1. an adlayer of acac on Mo(321), 1.67 nm² cell, acac: acetylacetonate: optB88-vdW//rev-vdW-DF2 (remark: not checked against measurements; a forced packing, past saturation) mean energy of formation per adspecies at a surface density of 4.2 nm⁻², relative to CH₄(g), H₂O(g) and H₂(g) 2.90 eV, mean energy of formation per adspecies at a surface density of 4.8 nm⁻², relative to CH₄(g), H₂O(g) and H₂(g) 3.37 eV, mean energy of formation per adspecies at a surface density of 5.4 nm⁻², relative to CH₄(g), H₂O(g) and H₂(g) 3.97 eV
2. an adlayer of atomic O on Si-terminated Mo5Si3(110), 1.01 nm² cell: rev-vdW-DF2 (remark: not checked against measurements; the surface itself rearranges; at best metastable in rev-vdW-DF2) average formation energy per adsorbed species at 23.9 per square nanometre, relative to O₂ in the gas phase -3.29 eV
3. iridium (111) surface with adsorbed CN, 1.03 nm² surface supercell: RPBE//rev-vdW-DF2 mean energy of formation per adspecies at a surface density of 1.0 nm⁻², relative to CH₄(g), NH₃(g) and H₂(g) 2.95 eV, mean energy of formation per adspecies at a surface density of 1.9 nm⁻², relative to CH₄(g), NH₃(g) and H₂(g) 2.96 eV, mean energy of formation per adspecies at a surface density of 3.9 nm⁻², relative to CH₄(g), NH₃(g) and H₂(g) 3.02 eV, mean energy of formation per adspecies at a surface density of 5.8 nm⁻², relative to CH₄(g), NH₃(g) and H₂(g) 3.10 eV, mean energy of formation per adspecies at a surface density of 6.8 nm⁻², relative to CH₄(g), NH₃(g) and H₂(g) 3.15 eV, mean energy of formation per adspecies at a surface density of 7.8 nm⁻², relative to CH₄(g), NH₃(g) and H₂(g) 3.24 eV
4. an adlayer of acac on Ru(0001), 1.59 nm² cell, acac: acetylacetonate: rev-vdW-DF2 (remark: not checked against measurements) mean energy of formation per adspecies at a surface density of 4.4 nm⁻², relative to CH₄(g), H₂O(g) and H₂(g) 4.59 eV
5. adlayer of dmap on Ni/Si-terminated NiSi(111), 1.54 nm² cell, dmap: 1-dimethylamino-2-propoxide: rev-vdW-DF2 (remark: not checked against measurements) adlayer formation energy per adsorbate at 0.6 nm⁻², from CH₄(g), H₂O(g), NH₃(g) and H₂(g) 2.42 eV, adlayer formation energy per adsorbate at 1.3 nm⁻², from CH₄(g), H₂O(g), NH₃(g) and H₂(g) 2.53 eV, adlayer formation energy per adsorbate at 1.9 nm⁻², from CH₄(g), H₂O(g), NH₃(g) and H₂(g) 2.62 eV, adlayer formation energy per adsorbate at 2.6 nm⁻², from CH₄(g), H₂O(g), NH₃(g) and H₂(g) 2.62 eV, adlayer formation energy per adsorbate at 3.9 nm⁻², from CH₄(g), H₂O(g), NH₃(g) and H₂(g) 3.17 eV
6. Si-terminated HfSi(210) (unit cell with b < c < a) with an adsorbed layer of NH₂, 1.07 nm² surface supercell: r²SCAN+rVV10//rev-vdW-DF2 (remark: not checked against measurements; the surface itself rearranges) ΔEf per adsorbate at 9.4 nm^-2 vs. NH₃(g) and H₂(g), mean -0.58 eV
7. an adlayer of N(CH3)2 on Ru/Si-terminated CsCl-type RuSi(110), 0.97 nm² cell: r²SCAN+rVV10//rev-vdW-DF2 (remark: not checked against measurements) mean energy of formation per adspecies at a surface density of 1.0 nm⁻², relative to CH₄(g), NH₃(g) and H₂(g) 1.71 eV, mean energy of formation per adspecies at a surface density of 2.1 nm⁻², relative to CH₄(g), NH₃(g) and H₂(g) 1.67 eV, mean energy of formation per adspecies at a surface density of 3.1 nm⁻², relative to CH₄(g), NH₃(g) and H₂(g) 1.75 eV, mean energy of formation per adspecies at a surface density of 4.1 nm⁻², relative to CH₄(g), NH₃(g) and H₂(g) 1.73 eV, mean energy of formation per adspecies at a surface density of 5.1 nm⁻², relative to CH₄(g), NH₃(g) and H₂(g) 1.99 eV
8. an adlayer of CH3C on Si-terminated IrSi(011) (axes b < a < c), 1.57 nm² cell: r²SCAN+rVV10//rev-vdW-DF2 (remark: not checked against measurements; the surface itself rearranges) ΔEf per adsorbate at 3.8 nm^-2 vs. CH₄(g) and H₂(g), mean 2.33 eV, ΔEf per adsorbate at 5.1 nm^-2 vs. CH₄(g) and H₂(g), mean 2.28 eV, ΔEf per adsorbate at 6.4 nm^-2 vs. CH₄(g) and H₂(g), mean 2.30 eV, ΔEf per adsorbate at 7.6 nm^-2 vs. CH₄(g) and H₂(g), mean 2.53 eV, ΔEf per adsorbate at 8.9 nm^-2 vs. CH₄(g) and H₂(g), mean 2.72 eV, ΔEf per adsorbate at 9.5 nm^-2 vs. CH₄(g) and H₂(g), mean 2.90 eV
9. adlayer of Cp on Si-terminated C49-TiSi2(021) (axes a < c < b), 1.9 nm² surface supercell: optB88-vdW//rev-vdW-DF2 (remark: not checked against measurements) ΔEf per adsorbate at 0.5 nm^-2 vs. CH₄(g) and H₂(g), mean 5.24 eV, ΔEf per adsorbate at 1.1 nm^-2 vs. CH₄(g) and H₂(g), mean 5.24 eV, ΔEf per adsorbate at 1.6 nm^-2 vs. CH₄(g) and H₂(g), mean 5.26 eV, ΔEf per adsorbate at 2.1 nm^-2 vs. CH₄(g) and H₂(g), mean 5.34 eV, ΔEf per adsorbate at 2.6 nm^-2 vs. CH₄(g) and H₂(g), mean 5.42 eV, ΔEf per adsorbate at 3.2 nm^-2 vs. CH₄(g) and H₂(g), mean 5.40 eV
10. Ni/NiAl(110) adlayer system with atomic Ni on the mixed Al/Ni termination, 0.94 nm² surface supercell: r²SCAN+rVV10//rev-vdW-DF2 (remark: not checked against measurements) average formation energy per adsorbate at a coverage of 1.1 nm⁻², relative to bulk Ni 1.18 eV
11. CN adlayer on the Mo/Si-terminated (110) surface of tetragonal MoSi₂, 1.25 nm² surface supercell: r²SCAN+rVV10//rev-vdW-DF2 (remark: not checked against measurements) mean energy of formation per adspecies at a surface density of 0.8 nm⁻², relative to CH₄(g), NH₃(g) and H₂(g) 2.46 eV, mean energy of formation per adspecies at a surface density of 2.4 nm⁻², relative to CH₄(g), NH₃(g) and H₂(g) 2.75 eV, mean energy of formation per adspecies at a surface density of 5.6 nm⁻², relative to CH₄(g), NH₃(g) and H₂(g) 2.89 eV, mean energy of formation per adspecies at a surface density of 6.4 nm⁻², relative to CH₄(g), NH₃(g) and H₂(g) 2.90 eV
12. F adlayer on the mixed Co/Si-terminated CoSi₂(110) surface, 1.21 nm² surface supercell: r²SCAN+rVV10//rev-vdW-DF2 (remark: not checked against measurements; the surface itself rearranges; lies above a mixture of thinner and denser layers in rev-vdW-DF2) average formation energy per adsorbed species at 7.4 per square nanometre, relative to F₂ in the gas phase -4.04 eV
13. atomic O adlayer on N-terminated ε-TaN(101̄1), 1.12 nm² surface supercell: RPBE//rev-vdW-DF2 (remark: not checked against measurements; the surface itself rearranges; the thin slab's top layer has slid) average formation energy per adsorbed species at 12.5 per square nanometre, relative to O₂ in the gas phase -3.04 eV
14. CH₃CH(CH₂)CH₃* on Al-terminated γ-TiAl(110), 1.37 nm² surface supercell: RPBE//rev-vdW-DF2 (remark: not checked against measurements; the surface itself rearranges; at best metastable in rev-vdW-DF2) ΔEf per adsorbate at 5.8 nm^-2 vs. CH₄(g) and H₂(g), mean 4.50 eV
15. an adlayer of atomic Ti on N/Ti-terminated TiN(100), 1.07 nm² cell: r²SCAN+rVV10//rev-vdW-DF2 (remark: not checked against measurements; lies above a mixture of thinner and denser layers in rev-vdW-DF2; may include the slab's own magnetism) average formation energy per adsorbate at a coverage of 9.3 nm⁻², relative to bulk Ti 0.27 eV
16. layer of NH adsorbed on the (001) face of beta-Mo₂N terminated by both molybdenum and nitrogen, 1.08 nm² surface supercell: rev-vdW-DF2 (remark: not checked against measurements; the surface itself rearranges; at best metastable in rev-vdW-DF2) ΔEf per adsorbate at 13.0 nm^-2 vs. NH₃(g) and H₂(g), mean 0.25 eV